Formula, Functional, Remark, Result
orthorhombic CaTiO3(001) deposited on cubic CeO2(110), r²SCAN+rVV10, -, work of separation 1.23 J/m2; minimum distance across the interface d_min 2.33 Å; interfacial dipole 0.32 eV
orthorhombic BaTiO3(100) deposited on monoclinic Ag2SiS3(001), r²SCAN+rVV10, -, work of separation 0.60 J/m2; minimum distance across the interface d_min 2.12 Å; interfacial dipole -1.68 eV
B-type pentoxide-type Ta2O5(110) with an Ag(111) overlayer, r²SCAN+rVV10, this method failed a lab check: a work of adhesion's change between two substrates, work of separation 0.79 J/m2; adhesion energy Wad (capped at twice the metal's surface energy) 0.79 J/m2; equilibrium wetting angle θeq 111 deg
PdSn on AlGaAs2(001), r²SCAN with HSE06 band edges, this method failed its lab check, electron Schottky barrier 1.00 eV; hole Schottky barrier 0.74 eV
Pbcm TlF(001) on P63/m Ba4Ta2O9(0001), r²SCAN+rVV10 with HSE06 band edges, -, barrier height for holes going from the film to the substrate 0.38 eV; barrier height for electrons going from the substrate to the film -1.73 eV
P-3m1 Ta2C(01-11) on R-3m AgScO2(0001), r²SCAN+rVV10 with HSE06 band edges, this method failed a lab check: a barrier's change between two metals on one substrate, electron Schottky barrier 2.86 eV; hole Schottky barrier 0.66 eV
vertical SnSe2/TeO2 heterostructure of monolayers, r²SCAN+rVV10, -, interlayer adhesion energy 13.55 meV/Å^2; d_int 3.139 Å; interfacial dipole 0.052 eV
fcc Co(100) deposited on tetragonal ZrH2(101), r²SCAN+rVV10, -, work of separation 2.94 J/m2; minimum distance across the interface d_min 1.76 Å; ΔΦ (film relative to the substrate) 0.71 eV